Relaxed structures from a DFT study of randomly placed Sn atoms on Si sites in CoSi2 (Fm-3m); 12.1 per 100 lattice sites, or 18% of the Si sites

They can include metastable forms, forms that only their symmetry keeps from distorting, and reference structures, such as a clean host or a free molecule. Many lattices were held, and may come from another functional. Learned potentials proposed many of the starting structures, and made any amorphous part.

A periodic cell (69 Co, 113 Si and 25 Sn atoms), relaxed in PBEsol with the lattice free:
207
Lattice="5.482 -8.2668 8.2563 -10.9422 -8.239 -2.7389 8.169 -8.2042 -10.909" pbc="T T T"
Si -1.393 -15.053 -12.318
Co 5.381 -10.965 -11.153
Co 0.037 -16.304 -10.985
Co -2.788 -13.754 -11.007
Co 2.632 -13.603 -10.884
Si 1.348 -17.767 -9.59
Sn -1.409 -17.745 -9.552
Si -1.372 -15.004 -9.564
Si 1.346 -15.031 -9.606
Sn -1.422 -12.25 -9.601
Sn 4.083 -9.576 -9.584
Si -4.093 -15.061 -9.547
Si 4.051 -15.082 -9.544
Si 3.974 -12.394 -9.507
Si 1.389 -12.304 -9.494
Si 6.885 -9.488 -9.49
Co 2.698 -16.548 -8.295
Co 0.021 -19.222 -8.243
Co -0.041 -13.653 -8.179
Co 5.423 -13.728 -8.212
Co -2.745 -16.236 -8.128
Co -5.45 -13.758 -8.146
Co 2.668 -10.975 -8.092
Co 8.051 -10.908 -8.103
Co 5.49 -8.146 -8.1
Co -2.729 -10.935 -7.99
Si 4.007 -17.902 -6.854
Si 6.912 -15.082 -6.895
Si -6.783 -12.422 -6.853
Sn 1.396 -20.629 -6.808
Si 1.364 -17.852 -6.826
Si -1.274 -17.829 -6.801
Si -4.135 -14.991 -6.754
Si -1.429 -15.022 -6.764
Sn 1.334 -15.048 -6.792
Si -4.096 -12.352 -6.813
Si 9.545 -12.371 -6.79
Si 4.068 -12.292 -6.831
Si 6.738 -12.329 -6.798
Si 1.302 -12.239 -6.839
Si 1.337 -9.552 -6.799
Si 6.706 -9.563 -6.821
Si -1.405 -9.517 -6.776
Si 1.33 -6.884 -6.78
Sn 4.173 -15.162 -6.739
Si -1.379 -12.326 -6.739
Si 4.058 -9.574 -6.749
Si -4.08 -9.543 -6.71
Si 4.121 -6.861 -6.743
Co 8.118 -13.664 -5.572
Co 5.723 -16.579 -5.522
Co 5.376 -10.984 -5.484
Co -5.374 -10.94 -5.501
Co -0.088 -10.852 -5.512
Co 2.712 -8.204 -5.475
Co 2.732 -19.204 -5.381
Co -0.011 -16.479 -5.387
Co -2.744 -13.678 -5.421
Co 2.81 -13.626 -5.368
Co -2.734 -8.186 -5.422
Si 9.521 -17.913 -4.191
Si -4.161 -15.014 -4.16
Si 6.789 -12.439 -4.166
Si 9.551 -12.335 -4.22
Si -4.104 -6.857 -4.157
Si 4.087 -20.649 -4.131
Si 6.828 -20.589 -4.074
Si 6.956 -17.898 -4.091
Si 1.358 -17.85 -4.085
Sn 12.348 -15.22 -4.108
Si 6.726 -15.118 -4.142
Si -1.384 -15.008 -4.111
Sn -6.917 -12.321 -4.145
Si -4.063 -12.3 -4.134
Si -1.432 -12.285 -4.14
Si 4.178 -12.305 -4.103
Si -6.759 -9.562 -4.095
Si -4.081 -9.576 -4.101
Si -1.372 -9.529 -4.116
Si 1.337 -9.482 -4.116
Si 4.026 -9.522 -4.105
Si -1.362 -6.87 -4.108
Si 1.32 -6.874 -4.143
Si 4.084 -6.869 -4.114
Si 1.35 -4.217 -4.093
Si 1.371 -20.595 -3.965
Sn -1.414 -17.937 -3.995
Sn 4.171 -17.781 -4.023
Si 1.305 -15.113 -3.956
Sn 9.423 -15.082 -4.006
Si 4.002 -14.967 -3.953
Sn 1.342 -12.251 -4.046
Si -9.576 -9.697 -4.047
Sn 6.852 -9.591 -4.041
Co -2.826 -16.369 -2.852
Co -5.578 -13.752 -2.763
Co 5.493 -13.844 -2.758
Co 8.342 -11.167 -2.849
Co -2.667 -10.861 -2.787
Co -5.485 -8.257 -2.797
Co -0.016 -8.211 -2.774
Co 2.664 -5.611 -2.814
Co -2.696 -5.46 -2.841
Co 5.664 -19.195 -2.658
Co -0.056 -13.691 -2.659
Co -8.121 -10.777 -2.672
Co 2.735 -10.73 -2.71
Co -10.874 -8.308 -2.687
Co 5.359 -8.139 -2.67
Co -0.022 -19.409 -2.571
Co 7.954 -16.463 -2.612
Co 2.727 -16.318 -2.641
Co 10.914 -13.751 -2.493
Si -1.186 -12.079 -1.562
Si 1.284 -4.28 -1.454
Si -1.372 -4.214 -1.48
Si -4.14 -4.082 -1.466
Sn 3.99 -12.371 -1.355
Si -4.095 -9.566 -1.384
Si -9.501 -9.498 -1.391
Si -1.327 -9.524 -1.389
Si 1.331 -9.527 -1.369
Si -1.32 -6.888 -1.429
Si 1.376 -6.938 -1.42
Si -6.875 -6.799 -1.421
Sn -4.082 -6.837 -1.361
Si 1.305 -20.723 -1.26
Sn 1.382 -17.852 -1.266
Sn -4.262 -15.123 -1.283
Si 1.354 -15.034 -1.276
Si -6.795 -12.291 -1.293
Sn -3.992 -12.319 -1.29
Sn 6.891 -12.345 -1.271
Si -6.786 -9.51 -1.347
Si 4.057 -9.502 -1.294
Si 6.635 -9.463 -1.271
Si 4.017 -6.896 -1.33
Si 4.163 -17.755 -1.195
Si 6.764 -17.846 -1.185
Si 4.118 -15.148 -1.234
Si 6.788 -15.146 -1.206
Si 9.54 -15.07 -1.161
Si 12.295 -15.125 -1.227
Sn -1.437 -15.03 -1.158
Si 9.626 -12.485 -1.197
Si 1.314 -12.367 -1.228
Si -1.329 -17.984 -1.123
Co 0.046 -10.891 -0.055
Co 0.023 -5.669 -0.105
Co -5.496 -10.847 0.039
Co -2.653 -8.303 0.043
Co 2.67 -8.224 0.028
Co 5.446 -16.451 0.148
Co 2.646 -13.833 0.142
Co 5.331 -10.929 0.111
Co 8.224 -13.827 0.225
Co -0.052 -16.51 0.27
Co -3.104 -13.91 0.576
Si -6.783 -12.351 1.292
Sn -1.373 -12.374 1.34
Sn -1.438 -4.115 1.262
Sn 1.413 -4.102 1.338
Si 1.361 -12.434 1.412
Si -4.037 -9.578 1.355
Si -1.33 -9.564 1.385
Si 1.365 -9.648 1.362
Si 3.937 -9.625 1.367
Si -1.341 -6.953 1.364
Si 1.348 -6.927 1.374
Si 3.972 -6.911 1.379
Si -1.354 -17.944 1.52
Si 1.351 -15.153 1.487
Si 4.066 -15.109 1.464
Si 9.577 -12.467 1.512
Si 4.094 -12.42 1.475
Si -4.202 -12.113 1.505
Sn 6.879 -9.725 1.504
Si -4.212 -15.518 1.59
Si -1.414 -15.247 1.626
Si 6.842 -12.489 1.55
Co -5.208 -13.783 2.581
Co 2.624 -11.114 2.689
Co 0.049 -8.267 2.709
Co 5.447 -13.783 2.787
Co -2.737 -10.885 2.817
Co 5.307 -8.299 2.844
Co 2.818 -5.516 2.789
Co -2.74 -16.636 2.888
Co -0.005 -13.823 2.851
Co 8.283 -11.14 2.933
Si -1.243 -9.682 4.05
Si 1.278 -9.702 4.044
Si 1.366 -6.86 4.004
Si 4.107 -12.483 4.099
Si -3.981 -12.365 4.125
Si 1.367 -12.438 4.118
Si 4.074 -6.842 4.067
Si -3.985 -15.177 4.19
Si -1.361 -15.17 4.186
Si -1.366 -12.384 4.168
Sn 4.054 -9.791 4.209
Si 6.924 -9.795 4.311
Co 0.011 -11.079 5.427
Co 2.556 -8.282 5.359
Co -2.714 -13.749 5.47
Co 5.563 -11.144 5.6
Si 4.217 -9.784 6.976

A periodic cell (69 Co, 113 Si and 25 Sn atoms), relaxed in PBEsol with the lattice free:
207
Lattice="8.1782 8.281 -5.4876 -10.8812 8.2801 -2.7113 -0.0339 8.2629 13.6409" pbc="T T T"
Si -4.032 15.27 -6.95
Si -1.318 15.219 -6.942
Co 0.096 11.348 -5.59
Co -2.655 13.97 -5.551
Si -3.779 15.521 -4.41
Si 6.841 9.563 -4.282
Si 4.083 7.017 -4.221
Sn -4.113 9.555 -4.216
Sn -1.255 9.801 -4.245
Si 3.994 12.387 -4.207
Si 4.11 9.72 -4.134
Si 1.493 9.806 -4.149
Sn -6.964 12.286 -4.088
Si 1.395 12.466 -4.07
Sn -4.116 12.612 -4.071
Si -1.279 12.587 -4.131
Si 1.384 15.115 -4.137
Si -1.244 15.172 -4.095
Co 2.74 5.504 -3.012
Co 5.53 8.405 -2.862
Co 0.17 8.456 -2.817
Co 2.759 11.104 -2.772
Co -2.58 16.553 -2.807
Co -5.521 8.156 -2.733
Co -8.287 10.736 -2.674
Co -2.618 11.069 -2.666
Co 0.056 13.805 -2.743
Co -5.948 13.667 -2.234
Si -1.405 4.004 -1.473
Si 1.249 3.953 -1.404
Si -4.144 4.088 -1.369
Si -6.833 6.846 -1.366
Si -4.225 6.808 -1.354
Sn -1.411 6.894 -1.437
Sn 1.457 6.917 -1.393
Si -6.836 9.473 -1.355
Si 6.771 9.73 -1.407
Si -1.285 9.759 -1.397
Si 1.433 9.791 -1.398
Si 4.088 9.769 -1.445
Si -1.229 12.432 -1.382
Si 1.408 12.438 -1.396
Sn -4.112 15.126 -1.446
Si -1.257 15.126 -1.409
Si 1.39 15.058 -1.364
Si -1.33 17.921 -1.378
Sn 4.295 6.943 -1.348
Si -9.558 9.484 -1.309
Si -4.183 9.529 -1.349
Si 4.023 12.394 -1.32
Sn -4.075 17.97 -1.289
Si -6.991 12 -1.204
Sn -4.128 12.26 -1.176
Co -7.988 13.782 -0.191
Co -2.805 2.664 -0.137
Co 0.121 11.108 -0.056
Co 0.158 5.335 -0.017
Co -5.504 5.454 -0.037
Co -8.152 8.165 0
Co -2.956 8.255 -0.032
Co 5.335 11.058 -0.012
Co 2.732 13.755 0.01
Co 0.007 16.387 0.049
Co 2.771 8.501 0.063
Co -5.584 10.79 0.129
Co -2.532 13.716 0.053
Co -2.715 19.461 0.13
Co -5.629 16.692 0.261
Si -1.102 14.898 1.217
Si 1.408 3.974 1.268
Si -4.203 6.803 1.337
Sn -1.354 9.682 1.346
Sn -9.51 12.419 1.294
Si 1.41 12.396 1.344
Si 1.427 15.1 1.314
Si 4.005 15.144 1.344
Sn -1.415 3.996 1.386
Sn -1.354 6.837 1.367
Si 1.477 6.941 1.368
Si -6.877 9.488 1.382
Si -9.454 9.556 1.357
Si -4.178 9.563 1.446
Si 1.449 9.759 1.396
Si -6.761 12.299 1.415
Si -1.31 12.378 1.414
Si 4.062 12.434 1.389
Si 6.732 12.409 1.435
Si -6.786 15.019 1.402
Si 1.401 17.958 1.413
Si -1.331 20.816 1.387
Si 3.991 7.186 1.513
Si 4.025 9.769 1.451
Si -4.144 12.257 1.511
Sn -3.981 15.189 1.498
Sn -1.461 17.778 1.493
Si -4.208 18.108 1.556
Co 0.019 2.516 2.705
Co -5.423 8.12 2.707
Co 0.092 13.685 2.71
Co 2.732 16.483 2.676
Co -0.04 19.43 2.744
Co -2.731 22.166 2.688
Co -2.961 5.416 2.792
Co 0.238 8.32 2.781
Co -8.169 11.003 2.769
Co -2.792 11.032 2.815
Co 2.726 11.103 2.765
Co -5.524 13.632 2.79
Co 5.363 13.739 2.799
Co -3.108 16.768 3.217
Si 1.585 14.931 3.855
Si 1.59 6.966 3.964
Sn -1.36 15.18 4.042
Si -1.372 20.834 4.024
Si -4.126 20.928 4.034
Sn -1.35 6.876 4.139
Si -4.064 9.631 4.098
Si 1.464 9.672 4.112
Si -4.147 12.3 4.135
Si -1.34 12.29 4.097
Si 1.359 12.344 4.053
Si 4.048 12.461 4.086
Si 6.782 12.495 4.123
Si -6.672 15.165 4.117
Si 4.14 15.207 4.057
Si -6.739 17.952 4.097
Si -1.478 4.037 4.191
Si -4.177 6.866 4.155
Sn -6.772 9.577 4.156
Si -1.415 9.674 4.175
Si 4.058 9.887 4.169
Si -9.471 12.31 4.241
Si -6.83 12.401 4.181
Si -4.154 14.899 4.218
Si 6.804 15.232 4.152
Sn 1.197 17.768 4.173
Si -1.56 18.22 4.214
Si -4.198 18.362 4.2
Co -5.199 16.577 5.344
Co 0 22.137 5.344
Co 2.939 8.313 5.378
Co -0.006 10.901 5.406
Co 2.828 13.859 5.371
Co 5.416 16.584 5.392
Co 2.71 19.33 5.404
Co -2.81 19.706 5.438
Co -2.879 8.366 5.501
Co 5.375 11.227 5.504
Co -2.779 13.549 5.479
Co -0.059 5.29 5.567
Co -5.417 11.06 5.578
Co -8.036 13.775 5.561
Co -0.504 16.782 5.768
Si 1.372 20.776 6.638
Si 6.781 15.246 6.74
Sn 1.248 15.29 6.711
Si -6.727 17.782 6.741
Si 4.033 17.924 6.699
Si -4.1 18.165 6.664
Si -1.482 18.441 6.74
Sn 1.453 6.871 6.789
Si 1.428 9.617 6.817
Si -1.382 9.708 6.843
Si -1.433 12.279 6.823
Sn 1.419 12.345 6.802
Si 4.136 12.543 6.827
Si -1.485 14.908 6.758
Si -4.083 15.052 6.802
Si -6.702 15.194 6.771
Si 4.111 15.275 6.763
Si -4.185 20.878 6.765
Si -1.344 20.924 6.764
Si -4.136 9.642 6.884
Si -6.804 12.38 6.879
Si -4.117 12.352 6.896
Si -9.522 15.182 6.87
Si 1.336 18.124 6.898
Sn -1.431 6.934 6.953
Co -2.642 16.67 7.623
Co -5.563 19.32 7.937
Co -5.457 13.792 8.149
Co 5.422 13.959 8.128
Co -8.111 16.5 8.083
Co 2.861 10.917 8.24
Co -2.767 10.981 8.2
Co -0.104 13.615 8.226
Co 2.726 16.693 8.156
Co 0.041 8.421 8.289
Si 4.095 12.511 9.355
Sn -1.519 15.18 9.406
Si -4.091 9.636 9.535
Si -1.414 9.643 9.547
Si 1.425 9.672 9.546
Si -4.16 12.319 9.498
Si -6.821 12.471 9.52
Si -6.862 15.129 9.47
Si -9.514 15.202 9.485
Si 1.387 15.201 9.452
Si -6.926 17.771 9.532
Si -1.422 12.277 9.561
Si 1.323 12.315 9.57
Si -4.3 14.956 9.656
Co -0.029 10.939 10.871
Co -2.905 13.619 10.887
Si 1.326 9.531 12.142
Si -1.4 9.62 12.218
Co 0.007 8.254 13.52

A periodic cell (69 Co, 113 Si and 25 Sn atoms), relaxed in PBEsol with the lattice free:
207
Lattice="10.9649 -2.7622 8.1975 2.7555 13.7302 -0.0459 -5.5189 2.7019 13.691" pbc="T T T"
Si 1.368 1.323 1.348
Si 1.291 4.036 1.256
Si 1.415 6.815 1.317
Si 1.472 9.708 1.325
Si 4.1 12.429 1.365
Co -0.048 2.643 2.631
Co 2.752 -0.007 2.726
Co 2.77 11.049 2.727
Co 2.73 5.567 2.782
Co 5.449 8.329 2.924
Si 1.382 1.288 4.028
Si 1.502 9.604 4.042
Si 1.478 12.4 4.023
Si 4.133 12.411 4.046
Si 4.093 1.305 4.087
Si -1.314 1.39 4.134
Sn 1.383 4.042 4.094
Si 4.195 4.075 4.077
Si 1.451 6.93 4.103
Si 6.866 6.949 4.073
Si 4.068 9.657 4.139
Si 6.895 9.69 4.092
Si 6.843 12.355 4.059
Si 4.099 6.905 4.159
Co 5.505 5.554 5.331
Co 8.33 8.256 5.361
Co 0.179 10.909 5.387
Co 5.399 11.077 5.375
Co 2.842 13.834 5.387
Co 2.764 2.517 5.473
Co 2.725 8.241 5.481
Co 5.405 -0.116 5.554
Co 0.043 5.372 5.603
Si 9.826 4.243 6.629
Si 6.882 6.838 6.68
Si 9.716 7.01 6.682
Si 9.705 9.628 6.726
Si 6.884 -1.471 6.814
Sn 9.515 1.351 6.798
Sn 7.037 3.95 6.77
Sn 4.107 4.075 6.844
Si 4.052 6.863 6.789
Si 4.038 9.62 6.803
Sn 6.84 9.611 6.767
Sn 1.48 12.392 6.826
Si 4.193 12.37 6.818
Si 6.792 12.404 6.828
Si 4.039 1.236 6.888
Si -1.325 1.436 6.858
Si 1.365 1.357 6.894
Si -1.403 4.017 6.894
Si 1.313 4.037 6.933
Si 1.438 6.847 6.857
Sn -1.378 6.858 6.939
Si 1.401 9.537 6.859
Si 6.605 1.051 7.094
Co 8.456 5.663 7.952
Co 11.167 2.703 8.059
Co 5.311 8.115 8.125
Co 11.111 8.284 8.1
Co 8.152 -0.132 8.246
Co 2.68 -0.012 8.248
Co -0.006 2.707 8.239
Co 8.249 11.17 8.169
Co 5.478 2.549 8.325
Co 2.661 5.486 8.276
Co 0.077 8.289 8.272
Co 2.836 10.929 8.262
Co 0.013 13.853 8.287
Si 9.918 6.75 9.289
Sn 9.534 3.982 9.416
Si 9.598 -1.448 9.512
Si 1.346 4.068 9.533
Si 3.997 9.503 9.541
Si -1.354 9.559 9.514
Si 1.424 9.59 9.539
Si 12.456 9.637 9.533
Si -1.375 12.356 9.506
Si 1.374 12.354 9.525
Si 4.054 12.428 9.53
Si 6.771 12.427 9.533
Si 9.52 1.185 9.627
Si 4.084 1.276 9.614
Si -1.369 1.411 9.608
Si 1.365 1.375 9.559
Si -1.381 4.03 9.596
Si 4.045 4.063 9.629
Si 1.326 6.827 9.566
Si 4.051 6.789 9.561
Sn 6.978 6.781 9.601
Sn 9.622 9.568 9.567
Sn 6.713 9.683 9.601
Si 6.887 -1.375 9.66
Si 6.78 1.184 9.662
Si 6.651 3.88 9.744
Si -1.376 6.84 9.652
Co 11.172 5.511 10.8
Co -0.013 10.852 10.775
Co 2.769 13.831 10.829
Co 8.082 2.525 10.94
Co 2.777 2.63 10.886
Co -0.072 5.463 10.856
Co 2.725 8.161 10.872
Co 5.211 11.048 10.943
Co 5.433 -0.145 10.992
Co -2.744 2.709 10.957
Co 5.413 5.396 10.99
Co -2.741 8.084 11.016
Co 11.124 11.043 10.957
Co 8.034 8.556 11.352
Si 4.142 4.002 12.231
Si -1.371 6.746 12.246
Si 4.049 6.837 12.25
Si 1.343 6.879 12.195
Sn 9.588 6.885 12.178
Si -1.353 9.491 12.164
Si 1.381 9.521 12.199
Si 3.976 9.537 12.238
Si 6.703 12.343 12.15
Sn 1.395 12.36 12.219
Si 6.803 1.214 12.329
Si 9.52 1.205 12.307
Si 1.331 1.306 12.294
Si 4.064 1.271 12.274
Si -1.413 1.427 12.318
Si -4.15 4.003 12.318
Si 6.747 4.011 12.299
Sn 9.593 4.016 12.285
Si -1.446 4.054 12.294
Sn 1.345 4.073 12.322
Si -4.064 6.685 12.303
Si 9.858 9.673 12.269
Si 9.652 12.317 12.265
Sn -1.434 12.351 12.263
Si 4.104 12.411 12.305
Si -1.387 15.168 12.256
Si 6.644 6.886 12.382
Si 6.43 9.66 12.393
Co 8.129 10.799 13.219
Co 0.079 8.209 13.505
Co 5.446 2.535 13.583
Co -2.819 5.293 13.628
Co 2.694 5.666 13.642
Co 2.817 10.872 13.635
Co -2.9 11.009 13.648
Co 5.409 13.757 13.588
Co -2.754 16.42 13.64
Co 8.221 -0.071 13.69
Co -0.089 2.631 13.738
Co 8.016 5.615 13.68
Co 5.284 8.215 13.696
Co -0.08 13.916 13.712
Si 1.415 9.528 14.923
Sn 9.534 9.676 14.94
Sn 6.954 12.248 14.898
Si 1.294 1.279 15.025
Si 4.103 1.254 15.04
Si 6.853 1.277 15.042
Sn 3.89 4.022 14.983
Sn -1.414 6.781 14.991
Si 1.383 6.884 15.029
Si 6.673 6.911 15.006
Si 6.695 9.48 15.026
Sn -1.34 9.683 15.002
Si 4.123 12.34 15.013
Si -1.433 3.985 15.056
Si 1.189 3.963 15.117
Si 3.996 6.931 15.073
Si 9.669 6.872 15.054
Si 4.066 9.635 15.053
Sn 1.334 12.325 15.073
Si -1.451 12.461 15.106
Si 9.761 12.462 15.106
Si 1.371 15.119 15.077
Sn 6.717 4.09 15.156
Co 8.191 8.198 16.321
Co 5.542 -0.024 16.447
Co 2.684 2.432 16.45
Co 0.015 5.412 16.431
Co 2.66 8.348 16.367
Co 5.449 10.935 16.384
Co 2.793 13.746 16.464
Co 8.187 2.569 16.554
Co 5.123 5.51 16.593
Si 1.361 6.939 17.646
Si 4.098 7.222 17.672
Si 4.098 9.685 17.705
Si 6.886 9.688 17.698
Si 4.14 12.331 17.723
Si 6.822 12.347 17.748
Si 4.109 1.211 17.785
Si 6.854 1.239 17.822
Si 4.191 3.793 17.753
Sn 6.853 6.777 17.784
Si 9.608 12.366 17.781
Si 1.329 1.234 17.883
Si 6.847 3.905 17.932
Sn 1.402 4.04 17.932
Co 3.12 5.625 18.745
Co 8.19 11.055 18.999
Co 5.488 2.511 19.143
Co 5.511 8.413 19.07
Co 5.491 13.667 19.114
Si 6.811 9.656 20.437
Si 6.892 12.33 20.436
Si 4.079 1.217 20.543
Si 6.874 6.879 20.528
